Cs4WS5 in P2_1, No. 4 was studied in HSE06, where its calculated least direct gap equals 1.44 eV and its calculated band gap with spin-orbit coupling equals 1.37 eV.
the (21-32) Sc3PtZn2 surface in P-3m1, No. 164 was studied in r²SCAN, where its work function equals 3.6 eV.